ordered TlHgSe1.5S0.5 in P1 was studied in DD-RSH-CAM with spin-orbit coupling, where its calculated E_g^dir − E_g (DD-RSH-CAM) equals 0.61 eV. RaCaI4 in P2/c was studied in DD-RSH-CAM with spin-orbit coupling, where its calculated E_g^dir − E_g (DD-RSH-CAM) equals 0.00 eV. MgH(BH4) in P212121 was studied in DD-RSH-CAM, where its calculated E_g^dir − E_g (DD-RSH-CAM) equals 0.00 eV. LiSO3F in C2/m was studied in DD-RSH-CAM, where its calculated E_g^dir − E_g (DD-RSH-CAM) equals 0.00 eV.